Calculated properties

According to ωB97M-V with measured sublimation enthalpies, the reaction Ir(CH2CHCHCH2)Cp(g) + 47/2 H2O2(g) → Ir(s) + 9 CO2(g) + 29 H2O(g) (remark: this method missed its lab check) has a ΔH_rxn(298 K) of -78.02 eV.
At the CCSD(T) with measured sublimation enthalpies level, the reaction MoOF4(g) + 19/9 CH3CH(CH3)OH(g) → Mo(s) + 2 CH3C(CH3)O(g) + 1/3 CO2(g) + 4/9 H2O(g) + 4 HF(g) shows a ΔH_rxn(298 K) of 1.09 eV.
According to CCSD(T) with measured sublimation enthalpies, the reaction Ru(CO)5(g) + 5 N2O(g) → Ru(s) + 5 CO2(g) + 5 N2(g) has a ΔH_rxn(298 K) of -17.06 eV.
At the CCSD(T) with measured sublimation enthalpies level, the reaction 1/2 [RhCl(CO)2]2(g) + 1/2 H2(g) → Rh(s) + 2 CO(g) + HCl(g) shows a ΔH_rxn(298 K) of 0.87 eV.